{"formula": "ordered K0.2Na0.8Cl", "sg": "R-3m, No. 166", "xc": "PBEsol", "cell volume per atom [A^3/atom]": 23.5}
{"formula": "ordered Mg2Ge0.5Sn0.5", "sg": "R-3m, No. 166", "xc": "PBEsol", "cell volume per atom [A^3/atom]": 23.5}
{"formula": "CsAs", "sg": "Cmcm, No. 63", "xc": "HSE06", "remark": "doubtful", "avg. Fermi velocity v_F [10⁵ m/s]": 5.313}
{"formula": "ordered PbGe1.5Si1.5", "sg": "Amm2, No. 38", "xc": "r2SCAN", "DOS near E_F (about ±0.4 eV) [states/eV per atom]": 0.060, "highest Gamma-point phonon wavenumber of the calculated cell [1/cm]": 350.3}